{"compound": "Re₃La₂B₇", "space_group": "#54", "method": "DFT (r2SCAN)", "La 5d orbital occupancy per atom": 2.0, "occupied La 5d band centre relative to EF [eV]": -3.31, "La 4f orbital occupancy per atom": 0.2, "occupied La 4f band centre relative to EF [eV]": -1.96, "Re 5d orbital occupancy per atom": 5.8, "occupied Re 5d band centre relative to EF [eV]": -3.37}
{"compound": "BiInZr", "space_group": "#139", "method": "r2SCAN+rVV10", "Zr 4d orbital occupancy per atom": 3.2, "occupied Zr 4d band centre relative to EF [eV]": -1.90, "In 5s orbital occupancy per atom": 1.3, "occupied In 5s band centre relative to EF [eV]": -5.94, "In 5p orbital occupancy per atom": 1.9, "Bi 6s orbital occupancy per atom": 1.6}
{"compound": "Sr4ZnGa3", "space_group": "Pmm2", "method": "DFT (r2SCAN)", "Zn 3d orbital occupancy per atom": 10, "occupied Zn 3d band centre relative to EF [eV]": -7.27, "Ga 4s orbital occupancy per atom": 1.5, "occupied Ga 4s band centre relative to EF [eV]": -5.90, "Ga 4p orbital occupancy per atom": 3.1, "occupied Ga 4p band centre relative to EF [eV]": -1.43}
{"compound": "In₂Ti₆Si", "space_group": "#189", "method": "DFT (r2SCAN)", "Si 3p orbital occupancy per atom": 3.2, "occupied Si 3p band centre relative to EF [eV]": -3.11}
{"compound": "Sn₂InTe₄", "space_group": "#122", "method": "r2SCAN+rVV10", "In 5s orbital occupancy per atom": 1.2, "occupied In 5s band centre relative to EF [eV]": -5.90, "In 5p orbital occupancy per atom": 1.7, "Sn 5s orbital occupancy per atom": 1.7, "occupied Sn 5s band centre relative to EF [eV]": -6.38, "Sn 5p orbital occupancy per atom": 2.1}
{"compound": "Fe₁₁CrSi₄", "space_group": "#166", "method": "DFT (r2SCAN)", "Cr 3d orbital occupancy per atom": 5.2, "occupied Cr 3d band centre relative to EF [eV]": -2.71, "Fe 3d orbital occupancy per atom": 6.9, "occupied Fe 3d band centre relative to EF [eV]": -2.52, "Si 3p orbital occupancy per atom": 3.2, "occupied Si 3p band centre relative to EF [eV]": -4.77}
{"compound": "ZrCuLiTe₃", "space_group": "#12", "method": "r2SCAN+rVV10", "Cu 3d orbital occupancy per atom": 9.8, "centre of gravity of the occupied Cu 3d states with respect to the top of the valence band [eV]": -2.79, "Zr 4d orbital occupancy per atom": 2.9, "centre of gravity of the occupied Zr 4d states with respect to the top of the valence band [eV]": -2.77, "Te 5s orbital occupancy per atom": 1.8, "centre of gravity of the occupied Te 5s states with respect to the top of the valence band [eV]": -11.29}
{"compound": "SnScLa", "space_group": "#139", "method": "DFT (r2SCAN)", "La 5d orbital occupancy per atom": 2.2, "occupied La 5d band centre relative to EF [eV]": -1.46, "La 4f orbital occupancy per atom": 0.1, "occupied La 4f band centre relative to EF [eV]": -1.18, "Sc 3d orbital occupancy per atom": 1.7, "occupied Sc 3d band centre relative to EF [eV]": -1.25}
{"compound": "In₂BiTe₄", "space_group": "#87", "method": "r2SCAN+rVV10", "In 5p orbital occupancy per atom": 1.7, "Te 5s orbital occupancy per atom": 1.8, "centre of gravity of the occupied Te 5s states with respect to the top of the valence band [eV]": -10.50, "Te 5p orbital occupancy per atom": 4.3, "centre of gravity of the occupied Te 5p states with respect to the top of the valence band [eV]": -1.99}
{"compound": "TiNb3In", "space_group": "C2/m", "method": "DFT (r2SCAN)", "Ti 3d orbital occupancy per atom": 2.8, "occupied Ti 3d band centre relative to EF [eV]": -1.31, "Nb 4d orbital occupancy per atom": 4.3, "occupied Nb 4d band centre relative to EF [eV]": -1.71, "In 5s orbital occupancy per atom": 1.0, "occupied In 5s band centre relative to EF [eV]": -6.45}
{"compound": "C₁₆H₁₄N₂O₄Pb", "space_group": "#15", "method": "r2SCAN+rVV10", "Pb 6p orbital occupancy per atom": 1.0, "centre of gravity of the occupied Pb 6p states with respect to the top of the valence band [eV]": -3.17, "C 2p orbital occupancy per atom": 2.6, "centre of gravity of the occupied C 2p states with respect to the top of the valence band [eV]": -5.39, "O 2p orbital occupancy per atom": 4.7, "centre of gravity of the occupied O 2p states with respect to the top of the valence band [eV]": -3.10}
{"compound": "Ag₂MnFe₂P₃O₁₂", "space_group": "#15", "method": "r2SCAN+U", "P 3p orbital occupancy per atom": 1.0, "centre of gravity of the occupied P 3p states with respect to the top of the valence band [eV]": -6.82, "O 2p orbital occupancy per atom": 5.1, "centre of gravity of the occupied O 2p states with respect to the top of the valence band [eV]": -4.64}